Computed values

CsTlCo2Br8 [P-1, #2]; r2SCAN+U+rVV10; electron effective mass m_e* (14° off the b-axis): 13 m0; electron m* at 24° relative to [10−1]: 27 m0; electron m* at 8° relative to [1−11]: 43 m0
LiPmS2 [R-3m, #166]; r²SCAN; m_e* in the ab plane: 0.45 m0; effective mass of electrons along the crystallographic c axis: 0.52 m0
YB3O6 [Ibam, #72]; r²SCAN; effective mass of electrons along the crystallographic c axis: 0.81 m0; electron effective mass m_e* along the a direction: 1.4 m0; conduction-band effective mass along b: 1.4 m0
CaMgSi [Pnma, #62]; r²SCAN; effective mass of electrons along the crystallographic c axis: 0.35 m0; conduction-band effective mass along b: 0.39 m0; electron effective mass m_e* along the a direction: 1.6 m0
V3TeI4Cl3 [Cm, #8]; r2SCAN+U+rVV10; conduction-band effective mass along b: 2.3 m0; electron effective mass in a direction tilted 3 degrees from the a axis: 4.1 m0; effective mass of electrons at an angle of 3° to the normal of the ab plane: 19 m0
K4Rh3IrS8 [R-3m, #166]; r²SCAN; m_e* in the ab plane: 0.40 m0; effective mass of electrons along the crystallographic c axis: 1.2 m0
K2NdAcTe4 [P2/m]; r2SCAN+rVV10; conduction-band effective mass along b: 0.46 m0; electron effective mass in a direction tilted 5 degrees from the a axis: 0.49 m0; effective mass of electrons at an angle of 5° to the normal of the ab plane: 0.75 m0
K2S [P63/mmc, #194]; r2SCAN+rVV10; m_e* in the ab plane: 0.33 m0; effective mass of electrons along the crystallographic c axis: 0.36 m0
Ra2La2MnW2O12 [R-3m, #166]; r2SCAN+U; m_e* in the ab plane: 2.0 m0; effective mass of electrons along the crystallographic c axis: 5.9 m0
VO2 [P1]; r2SCAN+U; effective mass of conduction electrons along a direction inclined 3° to the reciprocal lattice vector a*: 1.9 m0; electron m* at 11° relative to [011]: 16 m0; effective mass of electrons at an angle of 20° to the normal of the ab plane: 49 m0
CeHO [R-3m]; r²SCAN; m_e* in the ab plane: 4.5 m0; effective mass of electrons along the crystallographic c axis: 3.7 m0
BaBiS3 [P212121, #19]; r2SCAN+rVV10; electron effective mass m_e* along the a direction: 0.65 m0; conduction-band effective mass along b: 4.0 m0; effective mass of electrons along the crystallographic c axis: 5.7 m0
RbGaBr3 [P21/c, #14]; r2SCAN+rVV10; effective mass of electrons at an angle of 18° to the normal of the ab plane: 1.4 m0; conduction-band effective mass along b: 3.7 m0; electron effective mass in a direction tilted 18 degrees from the a axis: 9.8 m0
TlUH2Cl8 [P-1, #2]; r2SCAN+rVV10; electron effective mass along a direction 12° from [001]: 12 m0; electron m* at 20° relative to [1−10]: 18 m0; electron m* at 14° relative to [110]: 49 m0
Na3H2Cl [P-3m1]; r²SCAN; m_e* in the ab plane: 0.50 m0; effective mass of electrons along the crystallographic c axis: 0.91 m0
C20H14O10Zn [P-1, #2]; r2SCAN+rVV10; electron m* at 17° relative to [01−1]: 3.0 m0; electron m* at 12° relative to [1−10]: 12 m0; electron m* at 17° relative to [111]: 45 m0
Na3Sc3NpSe8 [R-3m, #166]; r2SCAN+rVV10; m_e* in the ab plane: 3.0 m0
Ca5Bi3F [I4/mcm]; r2SCAN+rVV10; m_e* in the ab plane: 0.20 m0; effective mass of electrons along the crystallographic c axis: 0.17 m0
Rb3CePu2S6 [C2/m, #12]; r2SCAN+rVV10; conduction-band effective mass along b: 8.5 m0; electron effective mass m_e* along the a direction: 13 m0
AlF3 [P4/nmm]; r²SCAN; m_e* in the ab plane: 0.57 m0; effective mass of electrons along the crystallographic c axis: 0.58 m0
Rb3TbSb2Te6 [C2/m, #12]; r2SCAN+rVV10; electron effective mass m_e* along the a direction: 0.32 m0; conduction-band effective mass along b: 0.34 m0; m_e* (⊥ ab): 5.0 m0
K3PbMn2F9 [P-3m1, #164]; r2SCAN+U; m_e* in the ab plane: 1.5 m0; effective mass of electrons along the crystallographic c axis: 4.7 m0
RbLi2SbI6 [R-3]; r2SCAN+rVV10; m_e* in the ab plane: 3.4 m0; effective mass of electrons along the crystallographic c axis: 4.0 m0
Pa2SCl8 [C2/m]; r2SCAN+rVV10; electron effective mass m_e* along the a direction: 8.3 m0; conduction-band effective mass along b: 13 m0